Computed values

| crystal | case | theory | remark | stable charge state at the VBM of Al₀.₂₅Ga₀.₇₅N [e] | most stable defect charge when the Fermi energy is at the bottom of the Al₀.₂₅Ga₀.₇₅N conduction band [e] |
|---|---|---|---|---|---|
| Ga dangling bond (backed by three N) with added Cl near the interface of Al2O3 on Al0.25Ga0.75N(0001) | 0.8 Å inside Al₀.₂₅Ga₀.₇₅N from interface 1, Al₂O₃/Al₀.₂₅Ga₀.₇₅N on the (0001) Ga face | HSE06 | one site in one model; shallow levels aren't counted; a lower structure may be missing; the passivant also bonds to other atoms | 2 | 0.00 |
| N dangling bond (backed by two Si and one Al) near the interface of Si₃N₄ on the polar faces of Al₀.₂₅Ga₀.₇₅N | 1.1 Å into the amorphous Si3N4 from interface 1, the metal face, (0001), of Al0.25Ga0.75N against Si3N4 | HSE06 | one site in one model; shallow levels aren't counted; the carrier is trapped on other atoms nearby | 0.00 | -1 |